| Crystal | Symmetry | Case | Theory | Remark | Result |
|---|---|---|---|---|---|
| amorphous mixed oxide of indium, gallium and zinc in the atomic proportions 1:4:1 | - | O atom (bonded to 1 In and 2 Ga; to 2 In and 2 Ga without the defect; 2.61 Å from the defect) at an O vacancy (charge 0; the missing O was bonded to 3 Ga; nearest metals Ga at 2.2 Å, Ga at 2.3 Å, Ga at 2.3 Å, Zn at 2.8 Å and Ga at 3.1 Å) | r²SCAN | such values missed their lab check; a learned potential made the glass; includes a lasting rearrangement of the glass | quadrupole coupling C_Q of ¹⁷O 3.70 MHz; field-gradient asymmetry η 0.40 |
| pyridine adsorbed on Si(111), with one F on each top Si atom | - | coverage 0.87 per nm², intact | RPBE-D3//r2SCAN+rVV10 | not checked against measurements; an idealized termination | adsorption energy (negative if bound) -0.13 eV |
| (0001) surface of hexagonal La2O3, initially bare, after adsorbing 5.8 HCl per square nanometre | - | 1.20 nm² cell | HSE06//r2SCAN+rVV10 | a rebuilt layer, which a real surface needn't reach | shift of the vacuum level from the unmodified surface (against the potential deep in the slab) 1.19 eV |
| gas-phase abstraction Pt(MeCp)(CH3)3 + CF3 → Pt(cyclo[C(CH2)CHCHCHCH])(CH3)3 + CHF3 | - | - | transition-state theory with Eckart tunneling on r2SCAN-D4//ωB97X-D3(BJ) | not checked against measurements | log10 of the rate constant in cm³ molecule⁻¹ s⁻¹ (100 °C, high-pressure limit) -15.3; log10 of the rate constant in cm³ molecule⁻¹ s⁻¹ (200 °C, high-pressure limit) -15.1; log10 of the rate constant in cm³ molecule⁻¹ s⁻¹ (300 °C, high-pressure limit) -15.0; log10 of the rate constant in cm³ molecule⁻¹ s⁻¹ (400 °C, high-pressure limit) -14.9 |
| 2D Al2Te3 monolayer of the α-In2Se3 structure type | - | uniform polarization reversal at fixed lattice, starting with the fourfold metal below and sixfold above, s is the path length over all atoms | r2SCAN+rVV10 | not checked against measurements | height of the middle anion above the metals' mean at s = 0.28 Å 0.42 Å; height of the middle anion above the metals' mean at s = 0.56 Å 0.40 Å; height of the middle anion above the metals' mean at s = 0.84 Å 0.37 Å; height of the middle anion above the metals' mean at s = 1.14 Å 0.32 Å; height of the middle anion above the metals' mean at s = 1.44 Å 0.27 Å; height of the middle anion above the metals' mean at s = 1.75 Å 0.20 Å |
| α-alumina | - | Ga-vacancy pair (Ga_Al–V_O), net spin 0 μB at charge +2 and 1 μB at charge +1, in a metastable form at charge +2 | r²SCAN | one charge is never the lowest (negative U); such energies were too low in their lab check | vertical emission energy if radiative (electron capture at charge +2) 3.29 eV; vertical photoionization energy (electron release from charge +1) 6.35 eV; vertical emission energy if radiative (hole capture at charge +1) 0.80 eV; vertical photoionization energy (hole release from charge +2) 3.86 eV |
| GaN(0001), with OH on three in four of the top Ga atoms and H2O on the rest, after adsorbing 3.8 HCl per nm² | - | 1.05 nm² cell | r2SCAN+rVV10 | a rebuilt layer, which a real surface needn't reach; the polar slab has an unscreened field; the starting surface has a lower form | number of broken back bonds in the cell 7 |
| hexagonal tantalum nitride | P-6m2 | Sc diffusion by exchange with a vacancy, on Ta's site, paired with a vacancy of Ta | optB86b-vdW on r2SCAN geometries | the same calculation in r2SCAN missed its lab check | activation energy of diffusion at a fixed vacancy concentration 3.27 eV |
| InAs (F-43m) at a substitutional Sb doping level of 5.6×10²⁰ cm⁻³ (As-site dopant fraction x = 3.12%) | - | periodic array of neutral dopants, at the undoped r2SCAN+rVV10 lattice, no spin-orbit coupling | TASK on r2SCAN geometries | not checked against measurements | shift of the valence band edge on doping (aligned at the host's cores) 0.038 eV; spectral weight kept by the valence band edge 98 %; share of the valence band edge on Sb 5.8 %; shift of the conduction band edge on doping (aligned at the host's cores) 0.042 eV; spectral weight kept by the conduction band edge 99 %; share of the conduction band edge on Sb 1.2 % |
| combined attack of HF(aq) and H3O⁺(aq) that cleaves the Si–N bond in silicon nitride modeled as the cluster Si(NHSiH3)2F-NHSiH3 | - | 3 further explicit waters, etchant at 1 mol/L, its parts already together, associative path | DLPNO-CCSD(T)/CBS//B3LYP-D4 plus ωB97M-V/SMD solvation | this method missed its lab check | Gibbs energy of the second intermediate relative to the separated reactants (adduct, 25 °C) -28.6 kJ/mol |
| reaction MoCp2Cl2(g) + 5/4 (CH3)2NNH2(g) → Mo(s) + 7/4 CpH(g) + 5/4 CH3NCH2(g) + 5/4 HCN(g) + 2 HCl(g) | - | - | ωB97M-V with measured sublimation enthalpies | this method missed its lab check | reaction enthalpy at 298 K 2.03 eV |
| Sn3 cluster adsorbed on monolayer MoTe2 | - | lowest form found, unreacted with the surface | rev-vdW-DF2 | the same calculation in r2SCAN+rVV10 missed its lab check; the program warned about an electronic state | binding energy per atom against free atoms (positive if bound) 2.36 eV |
| rutile TiO2 with 1 W for Ti and 2 N for O in 16 formula units | - | lowest arrangement found, stress-free, space group Fmm2, the ideal rutile cell's axes a ≤ b | LDA | not checked against measurements; undoped rutile TiO2 comes out much too soft; includes local shifts around the defects | mean polar displacement of Ti along a 0.000 Å; mean polar displacement of Ti along b 0.000 Å; mean polar displacement of Ti along c 0.039 Å |
| elementary dissociation Al(N(CH3)2)3* → Al(N(CH3)2)2* + N(CH3)2* on Ni2Al3(10-11) terminated by Al | - | - | harmonic transition-state theory on rev-vdW-DF2 | this method missed its lab check on barriers | log10 of the forward rate constant in s⁻¹ (200 °C) 4.2; log10 of the forward rate constant in s⁻¹ (300 °C) 5.8; log10 of the forward rate constant in s⁻¹ (400 °C) 6.9; log10 of the backward rate constant in s⁻¹ (300 °C, per site at unit coverages) 4.5; log10 of the reaction probability per collision from the gas (300 °C) 0.0 |
| the gas-phase protolysis Ta(OH)3I2 + H2O → Ta(OH)4I + HI | - | - | ωB97M-V//ωB97X-D3(BJ) | this method missed its lab check on transition metals' reaction enthalpies | reaction enthalpy at 298 K -12.0 kJ/mol; Gibbs energy of reaction at 100 °C and 1 bar -9.0 kJ/mol; Gibbs energy of reaction at 200 °C and 1 bar -8.7 kJ/mol; Gibbs energy of reaction at 300 °C and 1 bar -8.5 kJ/mol; Gibbs energy of reaction at 400 °C and 1 bar -8.5 kJ/mol |
| monoclinic zirconia | - | Al-Al pair (Al_Zr–Al_Zr), charge -1, spin 1/2, about C1 symmetry, nucleus: Zr with 7 O at 2.09 to 2.25 Å, 4.0 Å from the atom with the most spin | HSE06 | this charge is never the stable one | quadrupole coupling eQVzz/h of ⁹¹Zr -36.5 MHz; field-gradient asymmetry η 0.52; net spin on the atom (in its Voronoi cell) 0.001 electrons |
| non-crystalline Si3N4 with surface concentrations [NH2] = 4.3 nm⁻² and [NH] = 4.3 nm⁻² | - | etch step (*N)SiF3 + HF(g) → *NH + SiF4(g) (HF breaking the last Si-N back bond, with a neighbouring group of the surface as the proton's relay; once the site has reacted with 2 HF), at the Si that starts bonded to F at 1.58, F at 1.58, F at 1.58 and N at 1.67 Å, whose 1.67 Å bond breaks, 1.16 nm² cell | r2SCAN+rVV10 | one patch of a glass that a learned potential made; one site of one small amorphous model; the surface is metastable, as it has a lower form | highest occupied level of the slab (before the step, relative to vacuum) -5.13 eV; lowest unoccupied level of the slab (before the step, relative to vacuum) -1.17 eV |
| V_O + F near the interface of a-La2O3 on a-SiO2 | - | 0.3 Å into the amorphous SiO2 from interface 1 | TASK | one site in one model; shallow levels aren't counted; includes a wider rearrangement of the stack; its depth differs with its charge | stable charge with the Fermi level at the VBM of amorphous La2O3 1 e; stable charge with the Fermi level at the CBM of amorphous La2O3 -1 e |
| non-crystalline Al2O3 layer over a non-crystalline InGaZnO4 underlayer | - | O atom (bonded to 1 Ga at 1.84 Å, 1 Zn at 1.98 Å and 1 In at 2.04 Å; 2.6 Å from the defect's centre; 6.4 Å into the amorphous InGaZnO4 from the other interface) at an O vacancy with added F (charge +1; 6.3 Å into the amorphous InGaZnO4 from the interface) in a stack | PBEsol ΔSCF on HSE06 geometries | atoms' shifts narrowly missed their lab check; one small model of the interface | core-level O 1s binding-energy shift (relative to the same atom without the defect) 0.65 eV; initial-state part of the O 1s shift (relative to the same atom without the defect) 0.51 eV; final-state (screening) part of the O 1s shift (relative to the same atom without the defect) 0.14 eV |
| intermediate local minimum on the potential energy surface of the gas-phase protolysis SiCl(CH3)3 + PH3 → CH3Si(CH3)2PH2 + HCl | - | singlet, whose only reacting bonds are the old H-P and the new Si-P | ωB97X-D3(BJ) | - | entropy at 298 K and 1 bar relative to the separated reactants -142.1 J/(mol K); Cl-P distance (additional bond between the two reactants) 2.48 Å; Cl-P Mayer bond order (additional bond between the two reactants) 0.51; total Hirshfeld charge on the first reactant's atoms -0.24 e |
| B1 magnesium oxide | - | B-vacancy pair (B_Mg–V_O), charge +1, atom: Mg with 5 O at 2.01 to 2.15 Å and 1 B at 2.37 Å, 2.2 Å from the defect | HSE06 ΔSCF on r2SCAN geometries | such values missed their lab check, which had only other elements; the frozen core may make Mg's shifts 10 to 20% too large | core-level Mg 2p binding-energy shift (relative to the perfect crystal) 0.52 eV |
| amorphous Ga-Zn-O with Ga:Zn = 5:1 | - | Ga atom (bonded to 4 O at 1.80 to 1.94 Å), defect-free, quenched sample 8 | r²SCAN | such values missed their lab check; a learned potential made the glass | quadrupole coupling C_Q of ⁷¹Ga 17.7 MHz; field-gradient asymmetry η 0.72 |
| amorphous Ga-Zn oxide (Ga:Zn = 1:2) | - | O atom (bonded to 4 Zn; 3.79 Å from the defect) at an O vacancy (charge 0; the missing O was bonded to 1 Ga and 3 Zn; nearest metals Zn at 1.7 Å, Zn at 1.8 Å, Zn at 1.9 Å, Ga at 3.0 Å and Zn at 3.2 Å) | LAK on r2SCAN geometries | such values missed their lab check; a learned potential made the glass; includes a lasting rearrangement of the glass | quadrupole coupling C_Q of ¹⁷O 2.31 MHz |
| B-Lu co-doped wurtzite AlN with 4.17% B and 4.17% Lu on the cation sites | - | stress-free, one quasi-random Al44B2Lu2N48 cell, uniform polarization reversal through the layered hexagonal structure | HSE06 on r2SCAN+rVV10 geometries | - | theoretical band gap (at the transition state) 4.11 eV |